OH-terminated m-HfO2(001) (7.6 bridging OH nm⁻²), surface Hf atom (bonded to 6 O, and to O of the adsorbate; 1.1 Å below the adsorbate-free surface's top heavy atom) beside the adsorbed product of the step O-H* + MoO2Cl2 → O-MoO2Cl* + HCl, adsorbate coverage of 0.95 per nm² | r2SCAN on r2SCAN+rVV10 geometries (remark: the product may have lower forms) | net Bader charge of the hafnium atom in the ground state 2.65 e | Bader charge on Hf in the core-hole state, including the charge of the hole 2.80 e